DFT results

Within DFT-r2SCAN, the (101) face of Ga3ZnRh4Ca2 in #115 (outermost layer 1.5 Ca (out of 2 Ca), subsurface RhGa and, on the other side, outermost layer 0.5 Ca (out of 2 Ca), subsurface RhZn) is found to have a mean specific surface energy of 1.41 J m⁻² and a mean direction-averaged surface stress (tensile positive) of 1.0 N/m. Within DFT-r2SCAN, the (001) face of ordered ZnTe0.2Se0.8 in #119 (outermost layer a half-occupied layer of Zn, subsurface Se, Zn, Se, Zn, Se, Zn and Te and, on the other side, outermost layer a half-occupied layer of Zn, subsurface Se, Zn and Te) is found to have a mean specific surface energy of 0.57 J m⁻² and a mean direction-averaged surface stress (tensile positive) of -0.2 N/m. The (101) face of CuMnSrGe2 in #119 (outermost layer a half-occupied layer of Sr, subsurface Mn and, on the other side, outermost layer a half-occupied layer of Sr, subsurface Cu) was studied in DFT-r2SCAN, where its mean specific surface energy equals 1.13 J m⁻² and its mean direction-averaged surface stress (tensile positive) equals 0.5 N/m. Within DFT-r2SCAN, the (010) face of W5Ti in #65 (outermost layer 2 W, subsurface 2 W and, on the other side, outermost layer TiW, subsurface 2 W) is found to have a mean specific surface energy of 3.85 J m⁻² and a mean direction-averaged surface stress (tensile positive) of 2.6 N/m. The (01-12) surface of Cu3MgFe2O8 in R-3m (ending in Cu2O4 over Fe and, on the other side, ending in Fe over CuMgO4) was studied in DFT-r2SCAN, where its mean specific surface energy equals 1.26 J m⁻² and its mean direction-averaged surface stress (tensile positive) equals 3.2 N/m. Within r²SCAN+rVV10, the (110) face of InCd2AgS4 in #121 (outermost layer Cd2S2, subsurface AgInS2 and, on the other side, outermost layer AgInS2, subsurface Cd2S2) is found to have a mean specific surface energy of 0.58 J m⁻² and a mean direction-averaged surface stress (tensile positive) of 0.3 N/m. The (101) face of α-Pd3Mg in #139 (outermost layer Pd, subsurface Mg, Pd and Pd and, on the other side, outermost layer Mg, subsurface Pd and Pd) was studied in DFT-r2SCAN, where its mean specific surface energy equals 1.67 J m⁻² and its mean direction-averaged surface stress (tensile positive) equals 1.5 N/m. The (001) face of CoFeB in #69 (outermost layer Co, subsurface 2 B and, on the other side, outermost layer 2 Fe, subsurface Co) was studied in DFT-r2SCAN, where its mean specific surface energy equals 3.16 J m⁻² and its mean direction-averaged surface stress (tensile positive) equals 2.4 N/m. Within DFT-r2SCAN, the (01-12) face of Ru3Hf2Sb2 in #160 (outermost layer Ru, subsurface 2 Hf and, on the other side, outermost layer 2 Sb, subsurface 2 Ru) is found to have a mean specific surface energy of 1.99 J m⁻² and a mean direction-averaged surface stress (tensile positive) of 1.1 N/m. Within r²SCAN+rVV10, the (10-1) face of Sn5Ti3S12 in #6 (outermost layer Sn, subsurface S, 2 S and Sn) is found to have a mean specific surface energy of 0.33 J m⁻², an energy separation of unfilled surface states below the conduction-band bottom of 0.32 eV and a mean direction-averaged surface stress (tensile positive) of 0.1 N/m. The (001) face of Zr8Y2O19 in #115 (outermost layer O, subsurface Zr, O, O and Zr and, on the other side, outermost layer O, subsurface Y) was studied in DFT-r2SCAN, where its mean specific surface energy equals 1.57 J m⁻², its E − E_VBM of occupied surface states equals 0.30 eV and its mean direction-averaged surface stress (tensile positive) equals 1.9 N/m. Within DFT-r2SCAN, the (0001) face of SnPtSc in #190 (outermost layer a half-occupied layer of Pt, subsurface 3 Sn and, on the other side, outermost layer a half-occupied layer of Pt, subsurface Sc3Pt) is found to have a mean specific surface energy of 1.54 J m⁻² and a mean direction-averaged surface stress (tensile positive) of 0.7 N/m. The (112) face of HgCuAgSiS4 in #82 (outermost layer a half-occupied layer of S, subsurface 2 S and, on the other side, outermost layer a half-occupied layer of S, subsurface S and AgCuHgSi) was studied in DFT-r2SCAN, where its mean specific surface energy equals 0.53 J m⁻² and its mean direction-averaged surface stress (tensile positive) equals 0.3 N/m. Within DFT-r2SCAN, the (11-20) face of PtMgPr in #189 (outermost layer Mg, subsurface 2 Pr and, on the other side, outermost layer 2 Mg, subsurface 3 Pt) is found to have a mean specific surface energy of 0.99 J m⁻² and a mean direction-averaged surface stress (tensile positive) of 1.0 N/m. Within DFT-r2SCAN, the (0001) face of Ni4PrB in #191 (outermost layer PrNi2, subsurface 3 Ni and, on the other side, outermost layer 3 Ni, subsurface PrB2) is found to have a mean specific surface energy of 1.80 J m⁻² and a mean direction-averaged surface stress (tensile positive) of 1.3 N/m. The (101) face of SnIn2MgAs4 in #121 (outermost layer a half-occupied layer of As, subsurface Mg and, on the other side, outermost layer a half-occupied layer of As, subsurface In, As and Sn) was studied in r²SCAN+rVV10, where its mean specific surface energy equals 0.94 J m⁻² and its mean direction-averaged surface stress (tensile positive) equals 1.1 N/m. The (10-11) face of Ti5Al2N3 in #166 (outermost layer Al, subsurface Ti, Ti, N, N and Ti and, on the other side, outermost layer Ti, subsurface N, Al, Ti and Ti) was studied in DFT-r2SCAN, where its mean specific surface energy equals 2.05 J m⁻² and its mean direction-averaged surface stress (tensile positive) equals 2.0 N/m. The (10-11) face of In4CdSb4S in #160 (outermost layer a half-occupied layer of Sb, subsurface In and S and, on the other side, outermost layer a half-occupied layer of Sb, subsurface In and Sb) was studied in r²SCAN+rVV10, where its mean specific surface energy equals 0.66 J m⁻² and its mean direction-averaged surface stress (tensile positive) equals 0.6 N/m. Within DFT-r2SCAN, the (10-11) face of Au4PdSr in #187 (outermost layer a half-occupied layer of Pd, subsurface Au and, on the other side, outermost layer a half-occupied layer of Pd, subsurface SrAu2) is found to have a mean specific surface energy of 1.04 J m⁻² and a mean direction-averaged surface stress (tensile positive) of 1.0 N/m. Within DFT-r2SCAN, the (210) surface of Si7C in P-43m (ending in half a plane of Si over 2 Si and, on the other side, ending in half a plane of Si over Si and SiC) is found to have a mean specific surface energy of 1.38 J m⁻² and a mean direction-averaged surface stress (tensile positive) of 2.4 N/m. Within DFT-r2SCAN, the (312) face of In2MgCu2S5 in #8 (outermost layer In2MgCu2S5, subsurface In2MgCu2S5) is found to have a mean specific surface energy of 0.56 J m⁻² and a mean direction-averaged surface stress (tensile positive) of 0.1 N/m. The (100) face of ordered Zr0.25Ti0.75N in #221 (outermost layer Ti2N2, subsurface ZrTiN2 and, on the other side, outermost layer ZrTiN2, subsurface Ti2N2) was studied in DFT-r2SCAN, where its mean specific surface energy equals 1.45 J m⁻² and its mean direction-averaged surface stress (tensile positive) equals 3.4 N/m. Within r²SCAN+rVV10, the (33-1) surface of Cd2ZnTe3 in Cc (ending in Cd2ZnTe3 over Cd2ZnTe3) is found to have a mean specific surface energy of 0.39 J m⁻² and a mean direction-averaged surface stress (tensile positive) of 0.2 N/m. Within r²SCAN+rVV10, the (110) face of Sn2CdMgAs4 in #82 (outermost layer MgSnAs2, subsurface CdSnAs2 and, on the other side, outermost layer CdSnAs2, subsurface MgSnAs2) is found to have a mean specific surface energy of 0.73 J m⁻² and a mean direction-averaged surface stress (tensile positive) of 0.6 N/m.